isolated slab with 5 metal-atom layers built from bulk ferroelectric Pca21 HfO2 in the (111) orientation, polar axis along c, 1 H2O adsorbed on each surface per 45 Å² cell
functional: r2SCAN+rVV10
remark: not checked against measurements
average length of the bond from OH to its 1 coordinating metal ion at the positive polar termination: 2.03 Å
average Bader charge q_B of OH attached to 1 cation on the positively polarised face: -0.66 e
average M–(μ_2-OH) bond length at the P+ surface: 2.15 Å
average Bader charge of OH coordinated to 2 cations on the positively polarized surface: -0.69 e